According to r2SCAN with HSE06 band edges, the TiB2–InAlAs2 (001) interface (remark: this method failed a lab check: a barrier's change between two contacts on one III–V crystal; this method failed a lab check: a barrier's change between two nitrides or other such compounds on Si or Ge) has an n-type SBH of 0.50 eV and a p-type SBH of 0.86 eV.

At the HSE06 level, magnesium substituting for gallium at the Pt(311)/GaN(10-10) interface (at a coverage of 2.02 × 10¹⁴ atoms cm⁻²) (remark: an idealized interface; the same calculation in r2SCAN failed its lab check on Si and Ge) shows a ΦBn of 2.33 eV and a barrier height for hole injection from the contact of 0.86 eV.

At the r2SCAN+rVV10 with HSE06 band edges level, CuAl2 (110) (I4/mcm) on top of FeF2 (101) (P42/mnm) (remark: this method failed a lab check: a barrier's change between two metals on one substrate) shows an n-type SBH of 2.01 eV and a p-type SBH of 1.70 eV.

According to r2SCAN with HSE06 band edges, the Y3Si5–Si (001) interface, with segregated Cl (remark: this method failed its lab check) has an n-type SBH of 0.49 eV and a p-type SBH of 0.63 eV.

According to r2SCAN+rVV10 with HSE06 band edges, YF3 (001) covered by Mg (0001) has an n-type SBH of 2.68 eV.

According to r2SCAN with HSE06 band edges, the PdSn3–4H-SiC (000-1) interface (remark: this method failed its lab check) has an n-type SBH of 2.31 eV and a p-type SBH of 0.83 eV.

According to r²SCAN, Sc substituting for Ti at the interface between Ti3SiC2(0001) and 4H-SiC(0001) (at a coverage of 3.05 × 10¹⁴ atoms cm⁻²) (remark: the cell has a built-in field; an idealized interface; this method failed its lab check on Si and Ge) has a ΦBn of 1.17 eV and a barrier height for hole injection from the contact of 1.43 eV.

At the r2SCAN with HSE06 band edges level, the Ru–AlGaSb2 (001) interface (remark: this method failed a lab check: a barrier's change between two contacts on one III–V crystal; this method failed a lab check: a barrier's change between two nitrides or other such compounds on Si or Ge) shows an n-type SBH of 0.61 eV and a p-type SBH of 0.24 eV.

At the r2SCAN with hybrid band edges level, an a-Ta0.6Hf0.4O2.3/4H-SiC stack (remark: a learned potential made the glass; this method failed a lab check: barrier for electrons) shows an electron barrier height of 0.347 eV.

At the r2SCAN+rVV10 with HSE06 band edges level, Ag2F (10-10) (P-3m1) on top of Zr3GeO8 (101) (I-42m) (remark: this method failed a lab check: a barrier's change between two metals on one substrate) shows an n-type SBH of 2.98 eV and a p-type SBH of 2.74 eV.

According to r2SCAN with HSE06 band edges, the Ir–In2AsP (001) interface (remark: this method failed a lab check: a barrier's change between two contacts on one III–V crystal; this method failed a lab check: a barrier's change between two nitrides or other such compounds on Si or Ge) has an n-type SBH of 0.11 eV and a p-type SBH of 0.64 eV.

According to r2SCAN with hybrid band edges, after melting in r2SCAN, an a-HfO2/SiGe stack (remark: this method failed its lab check) has an electron barrier height of 1.958 eV and a hole barrier height of 3.394 eV.